Formula; Case; Functional; Remark; Transition level above valence band of GaN (0/-1) [eV]; Transition level below conduction band of GaN (0/-1) [eV]; Transition level above valence band of amorphous Al2O3 (0/-1) [eV]; Transition level below conduction band of amorphous Al2O3 (0/-1) [eV]; Transition level above valence band of GaN (-1/-2) [eV]; Transition level below conduction band of GaN (-1/-2) [eV]
Ga vacancy near the interface of Al2O3 on GaN(0001); GaN (0001) Ga-face against Al₂O₃, interface 1, 3.4 Å into GaN, site bonded to 4 N; HSE06 hybrid DFT; "one site in one model; a metastable level; this method missed its lab check"; 1.56; 1.65; 1.95; 3.49; 1.82; 1.39